Pca2_1 Hf0.5Zr0.5O2:Nb with 12.5% Nb and 3.12% charge-compensating vacancies, both on the cation sublattice, relaxed lattice parameters and positions (zero stress), one Zr14Hf13Nb4O64 SQS, no configurational averaging / HSE06 (remark: not checked against measurements) / computed band gap (counting any defect levels): 4.58 eV
zinc-blende InAs in F-43m, interstitial Fe, in the growth that favours it most, with chemical potentials relative to the elements of 0 eV for Fe / r2SCAN+rVV10 with HSE06 band edges (remark: a lower state may be missing; not checked against measurements) / formation energy with Fermi level at valence band top (charge +3): 1.49 eV / formation energy with Fermi level at valence band top (charge +2): 1.12 eV / formation energy with Fermi level at valence band top (charge +1): 1.53 eV / formation energy with Fermi level in mid gap: 1.54 eV
antipolar orthorhombic (Pbca) Hf0.5Zr0.5O2 with La on 3.12% of the cation sites, Al on 3.12% of the cation sites and compensating vacancies on 1.56% of the O sites, stress-free, one quasi-random Hf15Zr15LaAlO63 cell / LDA (remark: not checked against measurements) / computed band gap (counting any defect levels): 3.74 eV
single manganese atom on free-standing graphene with a C monovacancy under a 4% biaxial tensile strain, at its adsorption site / r2SCAN+rVV10 (remark: this method missed its lab check) / distance from the sheet's mid-plane: 0.88 Å
amorphous WO3 with 4.1 OH/nm² (model of the native oxide on W), reaction Ru(EtCp)2 → Ru(EtCp)* + EtCp* (Ru(EtCp)2 = bis(ethylcyclopentadienyl)ruthenium), 1.46 nm² surface unit cell, gas-phase pressure of 10 Pa / transition-state theory on HSE06-D3(BJ)//r2SCAN+rVV10 (remark: r2SCAN+rVV10 missed its lab check on sticking probabilities; a higher saddle may lie on the way; one patch of a glass that a learned potential made; the saddle covers only part of the step; with estimated vibrations) / log10 of the rate constant of the reaction from the adsorbed state in s⁻¹ (250 °C): -14.9
I loss from RuOI⁺ to give RuO⁺ in the gas phase / ωB97M-V//ωB97X-D3(BJ) (remark: not checked against measurements; includes a large, rough spin-orbit shift; a ground state's spin is unsure; spin-contaminated) / dissociation energy at 0 K: 1.87 eV
HfO2 on SiO2 (both amorphous), Si atom (bonded to 3 O at 1.63 to 1.71 Å and 1 Ti at 2.67 Å; bonded to the added Ti; 1.3 Å into the amorphous SiO2 from the interface) at Ti on Hf's site (charge -3; spin moment 1 μB; at the interface) in a stack / PBEsol ΔSCF on HSE06 geometries (remark: atoms' shifts narrowly missed their lab check; one small model of the interface; the mean of any spin-split line; includes a wider rearrangement of the stack; atoms move off their sites; the frozen core made Si's shifts 12% too large in test molecules) / core-level Si 2p binding-energy shift (relative to the same atom without the defect): -1.65 eV
gas-phase reaction ZrI3 → ZrI2 + I / a collision-limit estimate on CCSD(T)//PBE0-D3(BJ) with Lindemann falloff (remark: not checked against measurements; a ground state's spin is unsure) / log10 of an upper bound on the rate constant in s⁻¹ (300 °C, in 100 Pa of N2): -19.3
cubic PtAl in P2_13, freestanding 0.95-nm-diameter nanowire oriented along the [100] direction, 24 atoms/cell, cell formula Al12Pt12 / r2SCAN (remark: this method missed its lab check on elements' work functions) / work function: 4.71 eV
monoclinic HfO2 in P21/c, F on O's site, threefold O site, charge -1 / HSE06 / distance from F to O (the nearest O): 2.46 Å / stretching force constant between F and O (the nearest O): 4.4 eV/Å² / distance from F to O (the 2nd nearest O): 2.61 Å / stretching force constant between F and O (the 2nd nearest O): 1.7 eV/Å²
dissociation of adsorbed SiH3F into adsorbed SiH3 and F on Mo(110) / optB88-vdW//rev-vdW-DF2 (remark: not checked against measurements) / reaction energy (each species adsorbed separately): 0.13 eV
amorphous form of InGaZnO4, O atom (neighbours Ga at 1.80 Å (which has 4 O), Zn at 1.86 Å (4 O), Zn at 1.94 Å (4 O); 2.52 Å from the defect) at an O vacancy (charge +2; the missing O was bonded to 1 In, 1 Ga and 1 Zn; nearest metals In at 1.7 Å, Zn at 2.1 Å, Zn at 3.0 Å, Ga at 3.1 Å and Ga at 3.4 Å), broadening = 1 eV, energy calibrated to expt. ZnO peak / r2SCAN with half a core hole (remark: such values missed their lab check; a learned potential made the glass; includes a lasting rearrangement of the glass) / onset of the O K-edge absorption (where the cross-section reaches 0.25 Mb): 532.55 eV / centroid of the O K-edge absorption (over 528 to 548 eV): 539.09 eV / peak energy of the O K-edge absorption (1st of 2 peaks): 536.7 eV / peak energy of the O K-edge absorption (2nd of 2 peaks): 542.6 eV
bare NiAl(110), O atom (in C2H3O; bonded to C, and to Al of the surface; accepting an H bond from O) of reacted acetic acid (split into C2H3O (on Al and Ni) and OH (on Al and Ni)), coverage 1.08 per nm² / r2SCAN+rVV10 (remark: other products may be lower) / bond length O-C: 1.29 Å / bond length O-Al (to the surface): 1.88 Å / hydrogen-bond length from H to its acceptor (accepted from O): 2.14 Å / height above the adsorbate-free surface's top heavy atom: 1.8 Å
NH3 adsorbed on the bare (111) facet of Al, undissociated, 0.91 molecules/nm² / r2SCAN+rVV10 / deformation energy of the surface: 0.08 eV / deformation energy of the adsorbate: 0.01 eV / interaction energy of the deformed adsorbate and surface: -0.87 eV / nonlocal dispersion term of the adsorption energy: -0.12 eV / zero-point energy change on adsorption: 0.10 eV / highest harmonic wavenumber of the adsorbate: 3515 cm-1
C2H6NO2⁺ cation in water, singlet, protonated at amine N and carboxyl O; ligand, in any protonation state: glycinate / B3LYP-D4/C-PCM with no outer waters / highest harmonic wavenumber: 3685 cm-1
transition state in the aqueous cleavage of the V-O bond of VO(OH)2-OVO(OH)2 (a cluster model of V2O5) by acid hydrolysis with H3O⁺, 3 further explicit waters, etchant at 1 mol/L, hydrolysis; at this point: V-O breaks / ωB97M-V/SMD//B3LYP-D4 / V-O Wiberg bond order (bond to the leaving group): 0.03 / intrinsic atomic orbital charge on the central V: 1.45 e / intrinsic atomic orbital charge on the leaving O: -0.73 e
α-Al2O3, Sn_Al center, charge 0, spin 1/2, about C3 symmetry, nucleus: O with 3 Al at 1.82 to 1.93 Å and 1 Sn at 2.07 Å, 2.07 Å from the atom with the most spin, mean of 3 alike / r2SCAN on HSE06 geometries (remark: this charge is never the stable one) / quadrupole coupling eQVzz/h of ¹⁷O: 2.00 MHz / net spin on the atom (in its Voronoi cell): 0.134 electrons
ZnO (P63mc) with La on 6.25% of the Zn sites (2.6×10²¹ cm⁻³), periodic array of neutral dopants, at the undoped r2SCAN lattice, no spin-orbit coupling / TASK on r2SCAN geometries (remark: the same calculation in HSE06 missed its lab check) / computed change in the band gap (undoped host with as many electrons in jellium): -0.145 eV / rise of the absorption edge (undoped host with as many electrons in jellium): 1.833 eV / optical effective mass (undoped host with as many electrons in jellium): 0.556 m_e / unscreened plasma energy (undoped host with as many electrons in jellium): 2.56 eV
dissociative electron capture by gaseous TaF3Cl to give TaF3 + Cl⁻ / PBE0-D3(BJ)//ωB97X-D3(BJ) (remark: not checked against measurements) / thermochemical threshold energy at 0 K: 0.72 eV
wurtzite GaN with 16.7% Ca and 16.7% Ge on the cation sublattice, relaxed lattice parameters and positions (zero stress), one Ga32Ca8Ge8N48 SQS, no configurational averaging / HSE06 (remark: not checked against measurements) / longitudinal sound speed along c at open circuit: 7.31 km/s
fcc Ir in Fm-3m, H migration by the interstitial mechanism, path: the lowest for long-range travel / r2SCAN (remark: the same calculation in PBEsol missed its lab check) / lowest principal value of the saddle's elastic dipole less the ground state's orientation average (positive if it expands the crystal): -0.6 eV / middle principal value of the saddle's elastic dipole less the ground state's orientation average (positive if it expands the crystal): 4.5 eV / highest principal value of the saddle's elastic dipole less the ground state's orientation average (positive if it expands the crystal): 4.5 eV
diamond cubic Si in Fd-3m, N on Si's site next to interstitial F, charge 0, atom: Si with 1 N at 1.84 Å and 3 Si at 2.34 to 2.45 Å, 1.8 Å from the defect / PBEsol ΔSCF on r2SCAN geometries (remark: such values missed their lab check; one k-point can split like atoms by about 0.3 eV; the frozen core may make Si's shifts 10 to 20% too large) / core-level Si 2p binding-energy shift (relative to the perfect crystal): 0.83 eV
amorphous Ga-Zn oxide (Ga:Zn = 2:1), O atom (bonded to 2 Ga and 1 Zn; 3.36 Å from the defect) at an O vacancy (charge +2; the missing O was bonded to 3 Ga; nearest metals Ga at 2.4 Å, Ga at 2.5 Å, Ga at 2.6 Å, Ga at 2.8 Å and Zn at 3.0 Å) / r2SCAN (remark: such values missed their lab check; a learned potential made the glass; includes a lasting rearrangement of the glass) / quadrupole coupling C_Q of ¹⁷O: 5.04 MHz / field-gradient asymmetry η: 0.26
wurtzite GaN in P63mc, Rh on Ga's site, charge +2, no free-carrier scattering, 1e20 defects/cm³, averaged over directions / HSE06 (partly with r2SCAN force constants) + T-matrix and Boltzmann transport (remark: the same calculation in r2SCAN missed its lab check on dopants that give free carriers; the defect's scattering is probably a little low; from a small supercell, whose images affect the defect strongly) / lattice thermal conductivity at 300 K (free paths limited by boundaries to 20 nm): 16.1 W/(m K) / lattice thermal conductivity at 300 K (free paths limited by boundaries to 100 nm): 34.4 W/(m K) / lattice thermal conductivity at 300 K (free paths limited by boundaries to 1000 nm): 69.5 W/(m K)
amorphous oxide with a metal composition of In:Ga:Zn = 1:3:2, O atom (bonded to 3 Ga; 3.50 Å from the defect) at interstitial H (charge +1; as a hydroxyl; nearest metals Ga at 2.5 Å, Ga at 2.6 Å, In at 2.9 Å, In at 3.3 Å and Zn at 3.5 Å) / HSE06 on r2SCAN geometries (remark: such values missed their lab check; a learned potential made the glass) / quadrupole coupling C_Q of ¹⁷O: 5.44 MHz
reaction Rh(acac)3(g) + 5/2 SiH2Cl2(g) → RhSi(s) + 3 CH3CCH(g) + 3/2 SiCl2(g) + 3 CH2CO(g) + 2 HCl(g) + 3 H2O(g), acac: acetylacetonate / ωB97M(2) with measured sublimation enthalpies and rev-vdW-DF2's formation energy of the solid (remark: the same calculation in ωB97M-V missed its lab check) / reaction enthalpy at 298 K: 10.32 eV
tetragonal Al3Hf in I4/mmm, N_Al center, D0_22-ordered, aluminum site at Wyckoff 2b / r2SCAN (remark: not checked against measurements) / formation energy relative to that of N's most stable site (extreme Al-rich limit, where a native defect costs no energy): 1.59 eV / formation energy relative to that of N's most stable site (extreme Hf-rich limit, where a native defect costs no energy): 0.78 eV / formation energy relative to that of N's most stable site (chemical potentials midway between their two extremes): 1.18 eV
decomposition of CH2CHC* into CHCHC* and H* over Ni/Si-terminated NiSi(010) (lattice constants ordered b < a < c) / optB88-vdW//rev-vdW-DF2 (remark: the same calculation in rev-vdW-DF2 missed its lab check) / activation barrier from the adsorbed reactant: 1.36 eV
pre-reactive complex in the gas-phase reaction of WCl5 with CH3CH(CH3)OH forming W(CH3CH(CH3)O)Cl4 and HCl, doublet state / PBE0-D3(BJ)//ωB97X-D3(BJ) (remark: not checked against measurements; strong spin-orbit coupling is left out) / enthalpy at 298 K relative to the separated reactants: -87.2 kJ/mol
dissociation of adsorbed CHCHCHCHC into adsorbed CHCHCHC and CH on the Si-terminated C54 TiSi2(111) surface / r2SCAN+rVV10//rev-vdW-DF2 (remark: the same calculation in rev-vdW-DF2 missed its lab check; the surface itself rearranges) / activation barrier from the adsorbed reactant: 1.30 eV
a-InGaO (In:Ga = 1:5), O atom (bonded to 3 Ga; 1.78 Å from the defect) at interstitial H (charge +1; as a hydroxyl; nearest metals Ga at 2.3 Å, Ga at 2.4 Å, Ga at 2.5 Å, Ga at 2.8 Å and Ga at 3.4 Å) / r2SCAN (remark: not checked against measurements; a learned potential made the glass; includes a lasting rearrangement of the glass; without the cell's charged background, about 0.2 eV higher per unit of positive charge; with the core hole its sign may differ) / initial-state O 1s binding-energy shift (relative to its element's mean in the defect-free film): -0.23 eV / initial-state O 1s binding-energy shift (relative to the same atom without the defect): 0.07 eV
aqueous half-reaction [Ru(OH)4(H2O)2] + H⁺ + e⁻ ⇌ [Ru(OH)3(H2O)3] / ωB97M-V/SMD//B3LYP-D4 with 12 explicit outer waters (remark: the method's mean absolute error on like measurements is 0.19 V) / standard reduction potential vs SHE: 0.81 V